At the PBEsol level, Ta₃Hf₂W₃C₈ (No. 10) shows a V/N of 11 Å^3/atom.

At the PBEsol level, BeMg4S5 (R3m) shows a V/N of 21 Å^3/atom.

According to PBEsol, Ag4Al3 (I4mm) has a V/N of 16 Å^3/atom.

At the HSE06 level, Al₃RhZn₂ (No. 166) (external pressure of 10 GPa) shows a V/N of 14 Å^3/atom.

According to MACE-MPA-0 (machine-learned potential), Pd₃Tl₂Se₄ (No. 69) (remark: doubtful: it relaxed to a cell whose proportions differ from the given one's by over 8%) has a V/N of 27 Å^3/atom.

At the PBEsol level, Zn₂AuCdY₄ (No. 25) shows a V/N of 23 Å^3/atom.

According to rSCAN, LaBa₂SbO₆ (No. 148) has a V/N of 16 Å^3/atom.

According to PET-OMat-S (machine-learned potential), FeCr₃Ta₂ (No. 166) has a V/N of 14 Å^3/atom.